According to PET-MAD-S 1.6 (machine-learned potential), ordered AlP0.25As0.75 (P-4m2, no. 115) has a K0 of 70 GPa.
According to PBE, ZrCu2Hg (Fm-3m, no. 225) has a K0 of 122 GPa.